First-principles data

Calculations on an m-HfO₂ (1̄11) slab in vacuum (P21/c, 6 cation layers) (bare, doped with 1 La for Hf and 1 interstitial H per 44 Å² cell, dopants in the second cation layer) with r²SCAN+rVV10 (remark: this method missed its lab check) yield a segregation energy, E(La at site) − E(La at slab centre) of -0.090 eV per La. With r²SCAN+rVV10, we obtain for a free-standing (101) film of 6 cation layers cut from tetragonal (P42/nmc) Hf0.5Zr0.5O2 (indexed on a 3.6 × 3.6 × 5.2 Å cell, Hf and Zr in alternate planes, bare, doped with 1 La for Hf and 1 interstitial H per 45 Å² cell, dopants in the second cation layer) (remark: this method missed its lab check; the doped film is only metastable; the doped film is only metastable with the dopants in the middle) a segregation energy, E(La at site) − E(La at slab centre) of -0.360 eV per La.